| crystal | space group | method | result |
|---|---|---|---|
| Au3Ba2In4Rh | P-4m2 | DFT-r2SCAN | 5s-projected electron count per In site in the occupied bands 1.4; barycentre of the filled part of the In 5s band referenced to the Fermi energy -5.48 eV; 5p-projected electron count per In site in the occupied bands 2.3; barycentre of the filled part of the In 5p band referenced to the Fermi energy -2.66 eV |
| CrGePd14 | P4/mmm | DFT-r2SCAN | 4p-projected electron count per Ge site in the occupied bands 2.6; barycentre of the filled part of the Ge 4p band referenced to the Fermi energy -4.42 eV |
| C14H13N3O | P21 | r²SCAN+rVV10 | 2p-projected electron count per N site in the occupied bands 3.1; band center ε_2p − E_VBM of occupied N states -4.71 eV |
| Ca6NpO8 | Fm-3m | r²SCAN+U | 6d-projected electron count per Np site in the occupied bands 1.6; band center ε_6d − E_VBM of occupied Np states -4.20 eV; 5f-projected electron count per Np site in the occupied bands 3.8; band center ε_5f − E_VBM of occupied Np states -0.88 eV; 2p-projected electron count per O site in the occupied bands 5.2; band center ε_2p − E_VBM of occupied O states -3.30 eV |
| CaHf2MnN4 | Cmcm | DFT-r2SCAN | 3d-projected electron count per Mn site in the occupied bands 5.4; barycentre of the filled part of the Mn 3d band referenced to the Fermi energy -2.88 eV; 5d-projected electron count per Hf site in the occupied bands 2.1; barycentre of the filled part of the Hf 5d band referenced to the Fermi energy -4.27 eV; 2p-projected electron count per N site in the occupied bands 4.3; barycentre of the filled part of the N 2p band referenced to the Fermi energy -3.98 eV |
| SrPdGa | Pnma | DFT-r2SCAN | 4d-projected electron count per Pd site in the occupied bands 9.4; barycentre of the filled part of the Pd 4d band referenced to the Fermi energy -3.08 eV; 4s-projected electron count per Ga site in the occupied bands 1.5; barycentre of the filled part of the Ga 4s band referenced to the Fermi energy -6.17 eV; 4p-projected electron count per Ga site in the occupied bands 2.4; barycentre of the filled part of the Ga 4p band referenced to the Fermi energy -2.10 eV |
| MnAs2O6 | P-31m | r²SCAN+U | 2p-projected electron count per O site in the occupied bands 4.9; band center ε_2p − E_VBM of occupied O states -3.73 eV |
| Au5Hf | Cmmm | DFT-r2SCAN | 5d-projected electron count per Hf site in the occupied bands 3.0; barycentre of the filled part of the Hf 5d band referenced to the Fermi energy -3.56 eV; 5d-projected electron count per Au site in the occupied bands 9.7; barycentre of the filled part of the Au 5d band referenced to the Fermi energy -4.83 eV |
| Sn3F8 | P21/c | r²SCAN+rVV10 | 5s-projected electron count per Sn site in the occupied bands 1.3; band center ε_5s − E_VBM of occupied Sn states -3.42 eV; 5p-projected electron count per Sn site in the occupied bands 0.8; band center ε_5p − E_VBM of occupied Sn states -4.07 eV; 2p-projected electron count per F site in the occupied bands 5.6; band center ε_2p − E_VBM of occupied F states -3.88 eV |
| MnSTe | P3m1 | r²SCAN+rVV10 | 3d-projected electron count per Mn site in the occupied bands 5.4; barycentre of the filled part of the Mn 3d band referenced to the Fermi energy -3.46 eV; 5s-projected electron count per Te site in the occupied bands 1.9; barycentre of the filled part of the Te 5s band referenced to the Fermi energy -11.44 eV; 5p-projected electron count per Te site in the occupied bands 4.2; barycentre of the filled part of the Te 5p band referenced to the Fermi energy -3.07 eV |
| NdCoB5O10 | P21/c | r²SCAN+U | 2p-projected electron count per O site in the occupied bands 4.9; band center ε_2p − E_VBM of occupied O states -3.62 eV |
| Ac2MgO6V | R-3 | r²SCAN+U | 6d-projected electron count per Ac site in the occupied bands 1.1; band center ε_6d − E_VBM of occupied Ac states -3.97 eV; 5f-projected electron count per Ac site in the occupied bands 0.4; band center ε_5f − E_VBM of occupied Ac states -3.49 eV; 3d-projected electron count per V site in the occupied bands 2.9; band center ε_3d − E_VBM of occupied V states -3.66 eV |
| CrRh4Zn3 | Pmmm | DFT-r2SCAN | 3d-projected electron count per Cr site in the occupied bands 4.8; barycentre of the filled part of the Cr 3d band referenced to the Fermi energy -2.16 eV; 4d-projected electron count per Rh site in the occupied bands 8.6; barycentre of the filled part of the Rh 4d band referenced to the Fermi energy -2.31 eV; 3d-projected electron count per Zn site in the occupied bands 10; barycentre of the filled part of the Zn 3d band referenced to the Fermi energy -6.83 eV |
| As2KO7Tl | P1 | DFT-r2SCAN | 4s-projected electron count per As site in the occupied bands 0.6; band center ε_4s − E_VBM of occupied As states -8.20 eV; 4p-projected electron count per As site in the occupied bands 1.2; band center ε_4p − E_VBM of occupied As states -4.27 eV; 2p-projected electron count per O site in the occupied bands 5.0; band center ε_2p − E_VBM of occupied O states -2.01 eV |
| K3PaSe6Tl2 | C2/m | r²SCAN+rVV10 | 5f-projected electron count per Pa site in the occupied bands 1.6; barycentre of the filled part of the Pa 5f band referenced to the Fermi energy -1.48 eV; 4p-projected electron count per Se site in the occupied bands 4.6; barycentre of the filled part of the Se 4p band referenced to the Fermi energy -1.99 eV |
| LaNi2Rh3 | P6/mmm | DFT-r2SCAN | 5d-projected electron count per La site in the occupied bands 2.2; barycentre of the filled part of the La 5d band referenced to the Fermi energy -2.57 eV; 4f-projected electron count per La site in the occupied bands 0.2; barycentre of the filled part of the La 4f band referenced to the Fermi energy -1.69 eV; 3d-projected electron count per Ni site in the occupied bands 8.8; barycentre of the filled part of the Ni 3d band referenced to the Fermi energy -1.68 eV |
| Cm5O4(SeO3)2Cl3 | C2/m | DFT-r2SCAN | occupation number n_6d per Cm atom 1.1; centroid of the occupied Cm 6d PDOS (VBM set to zero) -3.41 eV; occupation number n_5f per Cm atom 7.1; centroid of the occupied Cm 5f PDOS (VBM set to zero) -1.34 eV; 4p-projected electron count per Se site in the occupied bands 2.0; band center ε_4p − E_VBM of occupied Se states -6.18 eV |
| BiHo3Na4O8 | R-3m | DFT-r2SCAN | 2p-projected electron count per O site in the occupied bands 5.0; band center ε_2p − E_VBM of occupied O states -2.50 eV |
| CrMo4W7 | P1 | DFT-r2SCAN | 5d-projected electron count per W site in the occupied bands 4.9; barycentre of the filled part of the W 5d band referenced to the Fermi energy -3.10 eV; 4d-projected electron count per Mo site in the occupied bands 5.2; barycentre of the filled part of the Mo 4d band referenced to the Fermi energy -3.07 eV; 3d-projected electron count per Cr site in the occupied bands 5.0; barycentre of the filled part of the Cr 3d band referenced to the Fermi energy -2.31 eV |
| Br2LaS2Sb | P21/c | r²SCAN+rVV10 | 5d-projected electron count per La site in the occupied bands 1.7; 4f-projected electron count per La site in the occupied bands 0.2; band center ε_4f − E_VBM of occupied La states -1.54 eV; 5s-projected electron count per Sb site in the occupied bands 1.8; band center ε_5s − E_VBM of occupied Sb states -7.89 eV; 5p-projected electron count per Sb site in the occupied bands 2.4 |
| AuCuPtTi | I-4m2 | DFT-r2SCAN | 5d-projected electron count per Au site in the occupied bands 9.5; barycentre of the filled part of the Au 5d band referenced to the Fermi energy -6.01 eV |
| Ba2NP2Ru2 | C2/m | DFT-r2SCAN | 2p-projected electron count per N site in the occupied bands 4.1; barycentre of the filled part of the N 2p band referenced to the Fermi energy -4.75 eV |
| AgBa2Bi2 | C2/m | r²SCAN+rVV10 | 6p-projected electron count per Bi site in the occupied bands 4.5; barycentre of the filled part of the Bi 6p band referenced to the Fermi energy -2.04 eV |
| ScNi5As | P4/mmm | DFT-r2SCAN | 3d-projected electron count per Sc site in the occupied bands 2.0; barycentre of the filled part of the Sc 3d band referenced to the Fermi energy -2.68 eV; 3d-projected electron count per Ni site in the occupied bands 8.9; barycentre of the filled part of the Ni 3d band referenced to the Fermi energy -2.13 eV; 4s-projected electron count per As site in the occupied bands 1.6; barycentre of the filled part of the As 4s band referenced to the Fermi energy -12.88 eV |
| CaNi4Si2 | P42/mnm | DFT-r2SCAN | 3d-projected electron count per Ni site in the occupied bands 8.9; barycentre of the filled part of the Ni 3d band referenced to the Fermi energy -2.19 eV; 3p-projected electron count per Si site in the occupied bands 3.2; barycentre of the filled part of the Si 3p band referenced to the Fermi energy -3.82 eV |
| Ba4CaMg | P4/mmm | DFT-r2SCAN | 5p-projected electron count per Ba site in the occupied bands 6.0; barycentre of the filled part of the Ba 5p band referenced to the Fermi energy -14.61 eV |
| BaMgBiH | P3m1 | r²SCAN+rVV10 | 5p-projected electron count per Ba site in the occupied bands 6.0; band center ε_5p − E_VBM of occupied Ba states -13.12 eV; 6s-projected electron count per Bi site in the occupied bands 1.8; band center ε_6s − E_VBM of occupied Bi states -9.81 eV; 6p-projected electron count per Bi site in the occupied bands 5.0; band center ε_6p − E_VBM of occupied Bi states -1.13 eV |
| C8H30N4O24Sc2 | P-1 | r²SCAN+rVV10 | 2p-projected electron count per C site in the occupied bands 2.8; band center ε_2p − E_VBM of occupied C states -4.95 eV; 2p-projected electron count per O site in the occupied bands 4.7; band center ε_2p − E_VBM of occupied O states -3.37 eV |
| Ba3In2O11Zn5 | F-43m | DFT-r2SCAN | 5p-projected electron count per In site in the occupied bands 0.7; band center ε_5p − E_VBM of occupied In states -3.00 eV; 2p-projected electron count per O site in the occupied bands 5.3; band center ε_2p − E_VBM of occupied O states -2.12 eV |
| KO12Pu3Rb2 | R-3m | r²SCAN+U | 5f-projected electron count per Pu site in the occupied bands 4.8; band center ε_5f − E_VBM of occupied Pu states -1.98 eV; 2p-projected electron count per O site in the occupied bands 4.4; band center ε_2p − E_VBM of occupied O states -2.28 eV |
| BaCr4La4O15Ti | Cmmm | r²SCAN+U | 5p-projected electron count per Ba site in the occupied bands 5.9; band center ε_5p − E_VBM of occupied Ba states -11.46 eV; 5d-projected electron count per La site in the occupied bands 1.1; band center ε_5d − E_VBM of occupied La states -3.76 eV; 4f-projected electron count per La site in the occupied bands 0.2; band center ε_4f − E_VBM of occupied La states -2.68 eV |
| Na4GeSe4·14H2O | C2 | r²SCAN+rVV10 | 1s-projected electron count per H site in the occupied bands 0.4; band center ε_1s − E_VBM of occupied H states -7.84 eV; 4p-projected electron count per Se site in the occupied bands 4.8; band center ε_4p − E_VBM of occupied Se states -0.92 eV |